We ran DFT (r2SCAN) on Ca4SiTe2 (No. 122) and found that its shear modulus is 24 GPa and its Young's modulus is 59 GPa. We ran DFT (r2SCAN) on AcAl4 (No. 187) and found that its shear modulus is 48 GPa and its Young's modulus is 115 GPa. When NaLi3O2 (No. 129) is calculated with DFT (r2SCAN), the shear modulus is 62 GPa and the Young's modulus is 148 GPa. We ran DFT (r2SCAN) on KBaZrSbO6 (No. 129) and found that its shear modulus is 105 GPa and its Young's modulus is 261 GPa. When Mn9Cu2Al5 (No. 99) is calculated with DFT (r2SCAN), the shear modulus is 68 GPa and the Young's modulus is 157 GPa. When RePt2 (No. 164) is calculated with r2SCAN+rVV10, the shear modulus is 119 GPa and the Young's modulus is 317 GPa. When MoO3 (No. 176) is calculated with r2SCAN+U, the shear modulus is 28 GPa and the Young's modulus is 69 GPa. When V19S36 (No. 1) is calculated with DFT (r2SCAN), the shear modulus is 30 GPa and the Young's modulus is 71 GPa. When MgRh2S4 (No. 227) is calculated with r2SCAN+rVV10, the shear modulus is 37 GPa and the Young's modulus is 101 GPa. We ran DFT (r2SCAN) on Sc5AsS6 (No. 2) and found that its shear modulus is 45 GPa and its Young's modulus is 110 GPa. We ran DFT (r2SCAN) on SrPd3Be2 (No. 191) and found that its shear modulus is 57 GPa and its Young's modulus is 147 GPa. When PdAl4F15 (No. 5) is calculated with DFT (r2SCAN), the shear modulus is 54 GPa and the Young's modulus is 119 GPa. When Cu2BeSiS4 (No. 82) is calculated with r2SCAN+rVV10, the shear modulus is 48 GPa and the Young's modulus is 123 GPa. We ran DFT (r2SCAN) on antiperovskite Ca3PN (No. 62) and found that its shear modulus is 46 GPa and its Young's modulus is 113 GPa. We ran DFT (r2SCAN) on Pt3GaSi5 (No. 31) and found that its shear modulus is 70 GPa and its Young's modulus is 181 GPa. When KSc3S5 (No. 12) is calculated with r2SCAN+rVV10, the shear modulus is 30 GPa and the Young's modulus is 76 GPa.